Calculations on BaSc2F8 (space group C2) with DFT-r2SCAN yield a mean electron effective mass of 11.00 electron masses.